Calculated properties

1. tetragonal NiPd2Zr (P4/mmm, no. 123): r2SCAN zirconium 4d density of states at the Fermi energy per eV per zirconium atom 0.46, nickel 3d density of states at the Fermi energy per eV per nickel atom 0.13, palladium 4d density of states at the Fermi energy per eV per palladium atom 0.048
2. Zr3Pt2In3 (P-62m): r2SCAN plasma frequency 3.11 eV, root-mean-square Fermi velocity 3.94 ×10⁵ m/s, ρ_0λ product 22.1 ×10⁻¹⁶ Ω m², minimum unscreened plasma frequency 2.31 eV, largest principal plasma frequency 4.28 eV, resistivity × MFP along the best axis 13.2 ×10⁻¹⁶ Ω m²
3. cubic AuErNi4 (F-43m, no. 216): r2SCAN real part of the dielectric constant at a wavelength of 633 nm -11, imaginary part of the dielectric function at 633 nm 25
4. monoclinic Ba2O5Te (C2, no. 5): r2SCAN energy above the ground-state hull 101 meV/atom, cohesion energy 4.77 eV atom⁻¹, density ρ 4.91 g/cm³, formation enthalpy with spin-orbit coupling -2.189 eV atom⁻¹
5. trigonal Mo2O8TlY (P-3m1, no. 164): r²SCAN shifted to the HSE06 gap n_o(589 nm) 1.92, index of refraction for c-polarized light (589 nm) 1.96
6. cubic Ba2Ca6Ir (Fm-3m, no. 225): r2SCAN density ρ 3.01 g/cm³
7. WPd4Pt (P2/m): r2SCAN first-neighbor distance r(W–Pd) 2.70 Å, first-neighbor distance r(Pd–Pt) 2.73 Å
8. orthorhombic Rh3Si2Y (Imma, no. 74): r2SCAN atomic volume 16 Å³/atom